Crystal, Space group, System, Functional, Remark, Result
"GaN(0001) with three NH₂ and one NH₃ per four outermost Ga atoms, one on each", -, "F atom (in C5HF6O2, which has no bond to the surface; bonded to C; one of 6 alike) of reacted hexafluoroacetylacetone (enol) (split into C5HF6O2 (with no bond to the surface) and H (on N)), at a coverage of 0.95/nm²", r2SCAN ΔSCF on r2SCAN+rVV10 geometries, not checked against measurements; the slab has an unscreened polarization field; other products may be lower, "core-level F 1s binding-energy shift (relative to F bonded to C in gaseous Hhfac, a mean over 6 such atoms) -2.41 eV; initial-state part of the F 1s shift (relative to F bonded to C in gaseous Hhfac, a mean over 6 such atoms) -1.55 eV; final-state (screening) part of the F 1s shift (relative to F bonded to C in gaseous Hhfac, a mean over 6 such atoms) -0.86 eV"
reaction Rh(C2H4)2(acac)* → Rh(C2H4)(acac)* + C2H4* on Rh(211) precovered with 7.9 NH per nm², -, "1.78 nm² cell, acac: acetylacetonate", harmonic transition-state theory on optB88-vdW//rev-vdW-DF2, "the same calculation in rev-vdW-DF2 missed its lab check on clean surfaces' barriers; a lower path, on which other bonds change too, may exist; may be too fast, as any rise to the separated fragments isn't counted", "log10 of the forward rate constant in s⁻¹ (200 °C) -3.1; log10 of the forward rate constant in s⁻¹ (300 °C) 0.0; log10 of the forward rate constant in s⁻¹ (400 °C) 2.1; log10 of the reaction probability per collision from the gas (300 °C, if the layer doesn't block it) -6.0"
Ga dangling bond with three N back-bonds and added SH near the SiO₂ interface on the polar faces of GaN, -, "at a depth of 0.7 Å in GaN, measured from interface 1 between its Ga face (0001) and SiO₂", HISS, one site in one model; a metastable level in HSE06; a lower structure may be missing; the passivant also bonds to other atoms; a nearby site is lower; a lower state of another sort isn't counted; its depth differs with its charge; the same calculation in HSE06 missed its lab check, transition level above valence band of GaN (+2/+1) 1.94 eV; transition level above valence band of GaN (+1/0) 1.03 eV
diffusion of subsurface N toward the Al-terminated NiAl(100) surface, -, "least tightly bound of 7 adsorbed N per cell (10.6 per nm²), returning to its most stable surface site from its most stable site up to 2.15 Å below, with the others kept on the surface", r2SCAN+rVV10 on rescaled rev-vdW-DF2 geometries, "not checked against measurements; metastable, as a structure with another adatom moved lies lower; not the effective barrier, as the route passes a lower minimum that would trap the atom", energy of the saddle point relative to the starting site (without zero-point energy) 3.66 eV
bare Cu2O(111), -, "etch step CH2F2(g) → CH2F (on 1 Cu) + F (on 1 Cu), with the surface's Cu-Cu and Cu-Cu formed (CH2F2 breaking its C-F bond), 1.24 nm² cell", RPBE//r2SCAN+rVV10, "not checked against measurements; a higher saddle may lie on the way; the saddle covers only a later part of the step; the surface is metastable, as it has a lower form", activation barrier (from the adsorbed state) 1.46 eV; transition-state energy (relative to the separated reactants) 1.60 eV; overall barrier (largest rise from any state to a later one) 1.60 eV
diamond (C), -, "Cr_C center, charge -1, spin 1/2, about D2d symmetry, nucleus: C with 4 C at 1.54 to 1.56 Å, 2.96 Å from the atom with the most spin, mean of 4 alike", DD-PBE0 on HSE06 geometries, -, isotropic ¹³C hyperfine coupling a 0.22 MHz; axial ¹³C hyperfine coupling b (A∥ = a + 2b) 0.86 MHz; net spin on the atom (in its Voronoi cell) 0.001 electrons
HfSiO4, I41/amd, "N on O's site next to N on O's site, charge -1, spin 1/2, about C1 symmetry, nucleus: Hf with 7 O at 2.11 to 2.29 Å and 1 N at 2.14 Å, 2.14 Å from the atom with the most spin", PBEsol on HSE06 geometries, this charge is never the stable one, net spin on the atom (in its Voronoi cell) 0.005 electrons
AlN, F4̄3m, "under uniaxial tension along [100], all other stress components relaxed", RPBE, -, true tensile stress (at 1% tensile strain) 1.84 GPa; true tensile stress (at 2.5% tensile strain) 4.83 GPa; true tensile stress (at 5% tensile strain) 10.4 GPa; true tensile stress (at 7.5% tensile strain) 16.5 GPa; true tensile stress (at 10% tensile strain) 23.0 GPa; true tensile stress (at 12.5% tensile strain) 29.9 GPa